First-principles data

We ran HSEsol on Li2ErCuBr6 (space group C2) and found that its atomic volume is 26 A^3/atom. We ran AMSET (on r2SCAN's bands) on KSb2Se4 (space group P-1) (wavelength: 780, thickness: 2500, diameter: 30, bias: 5, gap: HSE06, bands: semilocal, hole mobility: 5, permittivity: 16) (remark: with an input set by hand) and found that its μ<sub>n</sub> (photodiode) is 19.1 cm²/Vs. When ordered Zr<sub>0.25</sub>Ti<sub>0.75</sub>As (space group P3m1) is calculated with r²SCAN, the E<sub>f</sub> is -1.1 eV per atom. When the (331) surface of Ho4RhIn (space group F-43m) is calculated with r²SCAN, the surface energy per unit area is 1.2 J/m². We ran G0W0 from r2SCAN on CuAl2-type Ta<sub>2</sub>Ni and found that its G0W0 quasiparticle lifetime of electrons 2 eV above the Fermi level is 5.3 fs, its electron IMFP at 2 eV (G0W0) is 1.8 nm, its electron IMFP at 5 eV (G0W0) is 0.5 nm, its G0W0 hole lifetime at 2 eV is 5.4 fs and its hot-hole inelastic mean free path λ<sub>h</sub> at 2 eV from one-shot GW is 1.2 nm. When Ba₂CuTeO₆ (space group I4/mmm, no. 139) is calculated with r2SCAN+U, the compression modulus is 121 GPa. When Sr3P2O2S6 (space group P-3m1) is calculated with HSE, the computed bandgap energy is 2.9 eV. When ZnBeO<sub>2</sub> (space group I-42d) is calculated with evGW0, the computed bandgap energy is 5.8 eV. When Mg<sub>2</sub>Ga<sub>2</sub>S<sub>5</sub> (space group P-3m1) is calculated with rev-vdW-DF2, the layer exfoliation energy is 16.1 meV/Å^2. When ScInTe<sub>3</sub> (space group R3m) (temperature: 600, bands: hse06, carriers: electrons, doping: 19) is calculated with AMSET without the carriers' screening of phonons (r2SCAN's bands fitted to HSE06's, with spin-orbit coupling), the AMSET-predicted Seebeck coefficient α at 600 K for 10¹⁹ cm⁻³ electron doping is -397 μV/K, the maximum n-type power factor at 600 K (AMSET) is 17.6 μW/(cm K²), the AMSET-calculated best-axis power factor (PF) at 600 K, maximized over electron concentration is 18.6 μW/(cm K²), the n-type power factor anisotropy at 600 K (AMSET, best-axis peak over worst-axis value at the same doping) is 1.2 and the zT_max (n-type, 600 K, assumed κ<sub>lat</sub>) is 0.72. When CdIn<sub>5</sub>S<sub>8</sub> (space group F-43m) is calculated with r²SCAN, the r2SCAN electron-phonon resistivity at 300 K in the lowest-resistivity direction, including any SOC correction is 154.03 μΩ cm. When cristobalite-type BAsO<sub>4</sub> (temperature: 300, mass of: As, mass: 11.0) is calculated with Boltzmann equation in r2SCAN, with As's mass set to 11, the coherence fraction κ<sub>C</sub>/(κ<sub>P</sub> + κ<sub>C</sub>) at 300 K from r2SCAN BTE calculations with one element's mass modified is 0.31 %, the four-phonon contribution to the total scattering rate of heat-carrying phonons at 300 K with one element's mass modified (BTE, r2SCAN) is 10.3 %, the mean free path above which phonons carry half of the heat at 300 K (Boltzmann transport equation, r²SCAN, altered mass for one element) is 51.1 nm, the lattice thermal conductivity along the a axis at 300 K from the Boltzmann transport equation in r2SCAN with the atomic mass of one element changed is 41.30 W/(m K), the κ<sub>L</sub> along b at 300 K (r2SCAN, phonon BTE, modified mass for one element) is 41.30 W/(m K) and the κ<sub>ph</sub> ∥ c (300 K, phonon BTE, DFT-r2SCAN, modified mass for one element) is 37.04 W/(m K).